Calculated properties

## WPtNi2 in I-4m2, neutral W-on-Ni antisite (site 2 of 2), 36-atom cell
DFT-HSE06 results
N(E) within ~0.4 eV of EF: 0.483 states/eV per atom

## TaTi4N4 in I4/m
r2SCAN+D3(BJ)-ATM results
N(E) within ~0.4 eV of EF: 0.395 states/eV per atom

## MoTa2Zr2C5(010) surface in Imm2, film thickness 9.0 Å
DFT-PBEsol results
N(E) within ~0.2 eV of EF: 0.335 states/eV per atom

## GaHg2CuTe4 in I-42m, P_Te, 1 out of 16
DFT-HSE06 results
substitution energy E_sub: 1.21 eV

## Sc3Zn4Al2 in C2/m, (010) surface, 8.6 Å film
BEEF-vdW results
work function Φ: 4.33 eV

## NiCu6Zn in P4/mmm, Pt substituting for Cu (site 1 of 2), 1 in 24
DFT-PBEsol results
substitution energy E_sub: -0.50 eV

## In3Hf2Mg(100) surface in Cmmm, film thickness 8.3 Å
BEEF-vdW results
remark: doubtful: it includes the strain energy of another functional's geometry
surface energy per unit area: 1.37 J/m²

## Sn5Se4(010) surface in P21/c, film thickness 5.7 Å
DFT-r2SCAN results
remark: doubtful
work function Φ: 4.66 eV

## Zr8N2O3 in C2/m
MACE-MPA-0 (machine-learned potential) results
V/N: 15.0 Å³ per atom

## InZn3Ca2(010) surface in Cm, film thickness 6.8 Å
DFT-r2SCAN results
calculated electronic band gap: 0.00 eV

## GaAgLa6 in C2/m, Pt_Ag, 1 out of 4
DFT-PBEsol results
N(E) within ~0.4 eV of EF: 1.194 states/eV per atom

## L12 Pt3In in Pm-3m
WC results
N(E) within ~0.4 eV of EF: 0.715 states/eV per atom

## CrTi2CN2(001) surface in Immm, film thickness 13.3 Å
DFT-r2SCAN results
work function Φ: 3.29 eV

## PtBaN in P42/mmc
HSEsol results
N(E) within ~0.4 eV of EF: 0.229 states/eV per atom

## Zn5MgS4Se2 in Cm, In_Zn (site 4 of 5), 1 out of 10
DFT-r2SCAN results
a: 20.67 angstrom
lattice parameter b: 3.927 angstrom
length of lattice vector c: 6.459 angstrom
average distance from the dopant site to its 4 nearest neighbors: 2.663 angstrom
per-atom volume change ΔV/V0: 3.351 %

## NiSeS in P213
DFT-HSE06 results
N(E) within ~0.4 eV of EF: 0.525 states/eV per atom

## Sn2Ir2Mg in P2/c, Al_Sn (4-fold site), 1 out of 12
DFT-HSE06 results
remark: doubtful: it includes the strain energy of another functional's geometry
substitution energy E_sub: -0.68 eV

## Ni3CuCo4P4 in I-42m
DFT-PBEsol results
N(E) within ~0.4 eV of EF: 0.423 states/eV per atom
mixing enthalpy with respect to P4/nmm CoNiP and P4/nmm CoCuP: -0.414 meV atom⁻¹

## Ru6CoRhAl8 in Cmmm
DFT-r2SCAN results
remark: doubtful
N(E) within ~0.4 eV of EF: 0.582 states/eV per atom

## Bi2InTe4 in R-3m, 2D sheet, 2 monolayers
HISS results
work function Φ: 4.87 eV

## MnBaP2Se8(10-10) surface in P-3, film thickness 10.5 Å
DFT-r2SCAN results
ionization potential (IP): 5.89 eV

## silver antimony telluride (AgSbTe2) in P-3m1, neutral Ag_Sb (site 1 of 2), supercell size: 36 atoms
TM results
N(E) within ~0.4 eV of EF: 0.449 states/eV per atom

## ordered Sr0.75Ca0.25S in Cmmm, P_S (next to 1 Ca and 5 Sr), 1 out of 16
AK13 results
remark: doubtful: differences from other cells or methods may come from unequal k-meshes, smearings or other settings
largest local spin magnetic moment μ_spin: 0.348 μB

## GaCr8Ta3 in P3m1
r2SCAN+rVV10 results
N(E) within ~0.4 eV of EF: 0.704 states/eV per atom